{"compound": "K₂RbH₂F (100) surface", "space_group": "I4/mmm, tetragonal", "system": "t_film = 7.9 Å", "method": "DFT (PBEsol)", "γ_surf [J/m^2]": 0.3}
{"compound": "TaYN₂O (110) surface", "space_group": "Pnma, orthorhombic", "system": "t_film = 9.2 Å", "method": "r2SCAN+rVV10", "remark": "doubtful: it includes the strain energy of another functional's geometry", "γ_surf [J/m^2]": 2.2}